First-principles data

[optB88-vdW on rev-vdW-DF2 geometries] bare Ti(0001), ordered monolayer of the thiol C18H38S (R-SH → RS* + ½ H2, R = octadecyl), 3.85 molecules per nm², 2 per cell (remark: not checked against measurements; r2SCAN+rVV10's magnetism here may be an artefact; noisy by about 0.05 eV): work function of the uncoated surface = 4.58 eV